Simulation summary

monoclinic InN3Sc2 (C2/m)
functional: r²SCAN+D3(BJ)-ATM
mean atomic volume: 12 A^3/atom

cubic Cr6N2PdPt (Fm-3m)
functional: DFT (PBEsol)
mean atomic volume: 11 A^3/atom

GaAlB2N4 (Amm2), -0.8% biaxial strain in the (001) plane
functional: DFT (r2SCAN)
mean atomic volume: 8 A^3/atom

tetragonal SSeSnSr (P4/mmm)
functional: MS0
mean atomic volume: 28 A^3/atom